First-principles data

Task: estimate the r2SCAN+rVV10 result for a surface Hf atom (bonded to 4 O and 2 F, and to F of the adsorbate; 3.4 Å below the adsorbate-free surface's top heavy atom) beside intact adsorbed WF6 on amorphous HfO2 with 6.7 F per nm² (coverage 0.84 per nm²) (remark: one small patch, and a learned potential made the glass; the surface is metastable, as it has a lower form; a bond of the surface opens).
Answer: shortest Hf–O bond 2.01 Å, d_max(Hf–O) 2.57 Å, shortest Hf–F bond 2.10 Å, d_max(Hf–F) 2.14 Å and d(Hf–F_ads) 2.09 Å